Y<sub>6</sub>PbGe<sub>2</sub>S<sub>14</sub> [P3, no. 143] | DFT-r2SCAN | formation enthalpy -1.67 eV/atom
Hf<sub>6</sub>BaN<sub>9</sub> [P-31m, no. 162] | DFT-r2SCAN | formation enthalpy -1.69 eV/atom
LaY6MoSi8O28 [P1] | DFT-r2SCAN | formation enthalpy -3.34 eV/atom
LaC9 [R-3m], no spin | r²SCAN+D4 | formation enthalpy -0.09 eV/atom
ZrNb3C4 [R-3m] | DFT-r2SCAN | formation enthalpy -0.74 eV/atom
Hf<sub>20</sub>KHTe<sub>8</sub> [P1, no. 1] | r²SCAN+rVV10 | formation enthalpy -0.51 eV/atom
Mo<sub>16</sub>Ta<sub>18</sub>RaAs<sub>4</sub> [P4/mmm, no. 123] | r²SCAN+rVV10 | formation enthalpy -0.30 eV/atom
CrGa<sub>3</sub>O<sub>6</sub> [I-4m2, no. 119] | r²SCAN+U | formation enthalpy -2.21 eV/atom